Calculated properties

According to harmonic transition-state theory on optB88-vdW//rev-vdW-DF2, the surface reaction SiCl3I(a) → SiCl3(a) + I(a) on the Si termination of hexagonal MoSi2(10-11) (remark: the same calculation in rev-vdW-DF2 missed its lab check on barriers; the surface itself rearranges) has a log10 of the backward rate constant in s⁻¹ (300 °C, per site at unit coverages) of 0.8.
At the harmonic transition-state theory on r²SCAN+rVV10//rev-vdW-DF2 level, the reaction Ti(cyclo[CCHCHCHCH])Cl3* → TiCl3* + cyclo[CCHCHCHCH]* on Al-terminated γ-TiAl(110) (remark: the same calculation in rev-vdW-DF2 missed its lab check on barriers; the energy of spin polarization is rev-vdW-DF2's; the slab's lower magnetic state isn't used) shows a log10 of the backward rate constant in s⁻¹ (300 °C, per site at unit coverages) of 11.3.
At the harmonic transition-state theory on RPBE//rev-vdW-DF2 level, the reaction Ru(cymene)(chd)* → Ru(chd)* + cymene* on Ru(0001) (chd: 1,3-cyclohexadiene, cymene: p-cymene) (remark: the path may rise further; only an estimate, as no saddle converged) shows a log10 of the backward rate constant in s⁻¹ (300 °C, per site at unit coverages) of -16.0 and a log10 of the reaction probability per collision from the gas (300 °C) of -23.1.
At the harmonic transition-state theory on r²SCAN+rVV10//rev-vdW-DF2 level, B2(a) → 2 B(a), CoAl(110), Al/Co termination (remark: the same calculation in rev-vdW-DF2 missed its lab check on barriers; the saddle has no imaginary mode on a rigid slab; the energy of spin polarization is rev-vdW-DF2's; the slab's lower magnetic state isn't used) shows a log10 of the backward rate constant in s⁻¹ (300 °C, per site at unit coverages) of 2.2.
According to harmonic transition-state theory on r²SCAN+rVV10//rev-vdW-DF2, COH* → OH* + C* on Al/Sc-terminated Al3Sc(111) (remark: the same calculation in rev-vdW-DF2 missed its lab check on barriers; an adsorbed atom has sunk below the surface; no saddle, as the path falls straight to the products) has a log10 of the backward rate constant in s⁻¹ (300 °C, per site at unit coverages) of -11.9.
According to harmonic transition-state theory on RPBE//rev-vdW-DF2, the surface dissociation step SiCl4* + * → SiCl3* + Cl* on Co/Si-terminated CoSi(100) has a log10 of the backward rate constant in s⁻¹ (300 °C, per site at unit coverages) of -3.1 and a log10 of the reaction probability per collision from the gas (300 °C) of -13.2.
According to harmonic transition-state theory on optB88-vdW//rev-vdW-DF2, the step AlH3Cl* + Cu* → AlH2Cl* + CuH* on the Al-terminated (001) facet of the θ phase of CuAl2 (remark: the same calculation in rev-vdW-DF2 missed its lab check on barriers; the saddle has no imaginary mode on a rigid slab) has a log10 of the backward rate constant in s⁻¹ (300 °C, per site at unit coverages) of 10.3.
According to harmonic transition-state theory on r²SCAN+rVV10//rev-vdW-DF2, the H-transfer step from adsorbed AlH2I to the Mo(110) surface, AlH2I* → AlHI* + H* (remark: the same calculation in rev-vdW-DF2 missed its lab check on barriers; an adsorbate has partly split) has a log10 of the backward rate constant in s⁻¹ (300 °C, per site at unit coverages) of 12.6.